Calculated properties

## adsorbed AlBrCl2 on the Al-terminated γ-TiAl(110) surface
detailed balance with unit sticking on RPBE//rev-vdW-DF2 results
remark: the same calculation in rev-vdW-DF2 missed its lab check on binding energies
desorption rate constant at 200 °C, log10(k/s⁻¹): 4.8
desorption rate constant at 300 °C, log10(k/s⁻¹): 6.9
desorption rate constant at 400 °C, log10(k/s⁻¹): 8.3

## SiHF3* on Mo(321)
detailed balance with unit sticking on optB88-vdW//rev-vdW-DF2 results
remark: the same calculation in rev-vdW-DF2 missed its lab check on binding energies; some starts fell apart, so it may be short-lived
desorption rate constant at 200 °C, log10(k/s⁻¹): 11.4
desorption rate constant at 300 °C, log10(k/s⁻¹): 12.0
desorption rate constant at 400 °C, log10(k/s⁻¹): 12.4

## MoO2Cl on Si-terminated h-MoSi2(10-11)
detailed balance with unit sticking on r2SCAN+rVV10//rev-vdW-DF2 results
remark: the same calculation in rev-vdW-DF2 missed its lab check on binding energies
desorption rate constant at 200 °C, log10(k/s⁻¹): -34.6
desorption rate constant at 300 °C, log10(k/s⁻¹): -25.3
desorption rate constant at 400 °C, log10(k/s⁻¹): -18.8

## H2O2* on Rh(111)
detailed balance with unit sticking on optB88-vdW//rev-vdW-DF2 results
remark: the same calculation in rev-vdW-DF2 missed its lab check on binding energies; some starts fell apart, so it may be short-lived
desorption rate constant at 200 °C, log10(k/s⁻¹): 8.9
desorption rate constant at 300 °C, log10(k/s⁻¹): 9.9
desorption rate constant at 400 °C, log10(k/s⁻¹): 10.7

## BF3* on Ir(111)
detailed balance with unit sticking on optB88-vdW//rev-vdW-DF2 results
remark: the same calculation in rev-vdW-DF2 missed its lab check on binding energies
desorption rate constant at 200 °C, log10(k/s⁻¹): 12.1
desorption rate constant at 300 °C, log10(k/s⁻¹): 12.4
desorption rate constant at 400 °C, log10(k/s⁻¹): 12.6

## SiH2Br2–TiSi2(131) adsorption system (Strukturbericht C54 substrate, Si/Ti termination, Miller indices in the a < b < c setting)
detailed balance with unit sticking on optB88-vdW//rev-vdW-DF2 results
remark: the same calculation in rev-vdW-DF2 missed its lab check on binding energies; an adsorbate has partly split; some starts fell apart, so it may be short-lived
desorption rate constant at 200 °C, log10(k/s⁻¹): -4.1
desorption rate constant at 300 °C, log10(k/s⁻¹): -0.5
desorption rate constant at 400 °C, log10(k/s⁻¹): 2.1

## BH2N(CH3)2* on W(110)
detailed balance with unit sticking on RPBE//rev-vdW-DF2 results
remark: the same calculation in rev-vdW-DF2 missed its lab check on binding energies
desorption rate constant at 200 °C, log10(k/s⁻¹): 1.5
desorption rate constant at 300 °C, log10(k/s⁻¹): 4.4
desorption rate constant at 400 °C, log10(k/s⁻¹): 6.4

## MoCl3/Mo5Si3(110) (Si-terminated)
detailed balance with unit sticking on optB88-vdW//rev-vdW-DF2 results
remark: the same calculation in rev-vdW-DF2 missed its lab check on binding energies
desorption rate constant at 200 °C, log10(k/s⁻¹): -31.4
desorption rate constant at 300 °C, log10(k/s⁻¹): -22.7
desorption rate constant at 400 °C, log10(k/s⁻¹): -16.7

## PH3* on Ru(0001)
detailed balance with unit sticking on rev-vdW-DF2 results
remark: this method missed its lab check on binding energies; some starts fell apart, so it may be short-lived
desorption rate constant at 200 °C, log10(k/s⁻¹): -1.2
desorption rate constant at 300 °C, log10(k/s⁻¹): 1.6
desorption rate constant at 400 °C, log10(k/s⁻¹): 3.6

## Ni(acac)2 adsorbed on Ni/Si-terminated NiSi(111), acac: acetylacetonate
detailed balance with unit sticking on optB88-vdW//rev-vdW-DF2 results
remark: the same calculation in rev-vdW-DF2 missed its lab check on binding energies; an adsorbed state has a lower form, perhaps behind a barrier
desorption rate constant at 200 °C, log10(k/s⁻¹): -8.0
desorption rate constant at 300 °C, log10(k/s⁻¹): -3.1
desorption rate constant at 400 °C, log10(k/s⁻¹): 0.3

## AlH2Cp adsorbed on Al-terminated Al3Ta(110)
detailed balance with unit sticking on RPBE//rev-vdW-DF2 results
remark: the same calculation in rev-vdW-DF2 missed its lab check on binding energies
desorption rate constant at 200 °C, log10(k/s⁻¹): 2.3
desorption rate constant at 300 °C, log10(k/s⁻¹): 5.1
desorption rate constant at 400 °C, log10(k/s⁻¹): 7.0

## Ti(N(CH3)2)3Cp adsorbed on Al-terminated Al3Ti(110)
detailed balance with unit sticking on optB88-vdW//rev-vdW-DF2 results
remark: the same calculation in rev-vdW-DF2 missed its lab check on binding energies
desorption rate constant at 200 °C, log10(k/s⁻¹): 8.1
desorption rate constant at 300 °C, log10(k/s⁻¹): 10.2
desorption rate constant at 400 °C, log10(k/s⁻¹): 11.6

## Al(N(CH3)2)2(Me-amd) adsorbate on the (Al,Rh)-terminated RhAl(110) slab, Me-amd: N,N'-dimethylacetamidinate
detailed balance with unit sticking on rev-vdW-DF2 results
remark: this method missed its lab check on binding energies
desorption rate constant at 200 °C, log10(k/s⁻¹): -3.2
desorption rate constant at 300 °C, log10(k/s⁻¹): 1.4
desorption rate constant at 400 °C, log10(k/s⁻¹): 4.6

## CpH* on TiN(100) (N/Ti termination)
detailed balance with unit sticking on rev-vdW-DF2 results
remark: this method missed its lab check on binding energies
desorption rate constant at 200 °C, log10(k/s⁻¹): 9.7
desorption rate constant at 300 °C, log10(k/s⁻¹): 10.8
desorption rate constant at 400 °C, log10(k/s⁻¹): 11.5

## SiCl3N(CH3)2 on the Sc/Si-terminated ScSi(010) surface (c < a < b setting)
detailed balance with unit sticking on optB88-vdW//rev-vdW-DF2 results
remark: the same calculation in rev-vdW-DF2 missed its lab check on binding energies; some starts fell apart, so it may be short-lived
desorption rate constant at 200 °C, log10(k/s⁻¹): 5.5
desorption rate constant at 300 °C, log10(k/s⁻¹): 7.5
desorption rate constant at 400 °C, log10(k/s⁻¹): 8.8

## AlH2Cl adsorbate on the Al/Ni-terminated NiAl(110) facet
detailed balance with unit sticking on rev-vdW-DF2 results
remark: this method missed its lab check on binding energies
desorption rate constant at 200 °C, log10(k/s⁻¹): -3.4
desorption rate constant at 300 °C, log10(k/s⁻¹): 0.1
desorption rate constant at 400 °C, log10(k/s⁻¹): 2.5

## Ni(111) with adsorbed cyclo-CH2CH2CH2CH2CH2CH2
detailed balance with unit sticking on optB88-vdW//rev-vdW-DF2 results
remark: the same calculation in rev-vdW-DF2 missed its lab check on binding energies
desorption rate constant at 200 °C, log10(k/s⁻¹): 7.7
desorption rate constant at 300 °C, log10(k/s⁻¹): 9.0
desorption rate constant at 400 °C, log10(k/s⁻¹): 9.9

## CH3CHO adsorbate on the Al/Co-terminated CoAl(110) facet
detailed balance with unit sticking on r2SCAN+rVV10//rev-vdW-DF2 results
remark: the same calculation in rev-vdW-DF2 missed its lab check on binding energies; the slab's lower magnetic state isn't used
desorption rate constant at 200 °C, log10(k/s⁻¹): -1.6
desorption rate constant at 300 °C, log10(k/s⁻¹): 1.9
desorption rate constant at 400 °C, log10(k/s⁻¹): 4.2

## HN(CH3)2 adsorbed on Si-terminated MnP-type RhSi(011) (axes b < a < c)
detailed balance with unit sticking on RPBE//rev-vdW-DF2 results
remark: the same calculation in rev-vdW-DF2 missed its lab check on binding energies
desorption rate constant at 200 °C, log10(k/s⁻¹): 9.4
desorption rate constant at 300 °C, log10(k/s⁻¹): 10.7
desorption rate constant at 400 °C, log10(k/s⁻¹): 11.5